Task: estimate the transition-state theory on optB88-vdW//r2SCAN+rVV10 result for tricarbonyl(trimethylenemethane)ruthenium adsorbed on a full inhibitor layer of dichlorodimethylsilane (bound by SiMe2Cl2 → SiC2H6Cl* + Cl*; 1.7 per nm²), less one molecule per cell, on pristine (100) surface of TiN (1.78 nm² supercell, gas pressure 10 Pa) (remark: not checked against measurements; its electronic state is in doubt; with estimated vibrations).
Answer: lg θ_eq for molecular adsorption at 250 °C, with no reactions considered -3.9

Q: What does transition-state theory on HSE06-D3(BJ)//r2SCAN+rVV10 give for the reaction Mo(CO)6 → Mo(CO)5* + CO on amorphous HfO2 with 6.7 F per nm² (1.19 nm² cell, gas at 10 Pa) (remark: r2SCAN+rVV10 missed its lab check on sticking probabilities; one patch of a glass that a learned potential made; the slab has a lower form)?
A: The log10 of the reverse rate constant in s⁻¹ at 250 °C is 8.9 and the log10 of the probability of reaction per gas-surface collision at 250 °C is -10.1.

Q: What does transition-state theory on rev-vdW-DF2//r2SCAN+rVV10 give for the reaction HfCl4 → HfCl3* + Cl* at a full inhibitor layer of aniline (bound by aniline → C6H6N* + ½ H2; 3.9 per nm²), less one molecule per cell, on bare cubic-phase TaN(100) with a distortion (1.54 nm² supercell, gas pressure 10 Pa) (remark: not checked against measurements; its electronic state is in doubt; the ideal slab's distortion is peculiar to this cell; the product can fall back, so it assumes a further step that takes 1 s; with estimated vibrations)?
A: The log10(r_net / s⁻¹) per site at 150 °C, competing reactions neglected is 0.4, the log10(r_net / s⁻¹) per site at 250 °C, competing reactions neglected is 0.3 and the log10(r_net / s⁻¹) per site at 350 °C, competing reactions neglected is 0.3.

Task: estimate the r2SCAN+rVV10 result for the reaction Ru(EtCp)2 → C14H17Ru* + H* (by C-H scission; Ru(EtCp)2 = bis(ethylcyclopentadienyl)ruthenium) at a full inhibitor layer of aniline (bound by aniline + OH* → C6H6N* + H2O; 2.7 per nm²) on amorphous MoO3 with 4.1 × 10¹⁴ OH/cm² (model of Mo native oxide) (lateral cell area: 1.46 nm²) (remark: not checked against measurements; one patch of a glass that a learned potential made).
Answer: ΔE_r for forming the adsorbed products from the non-interacting reactants -0.67 eV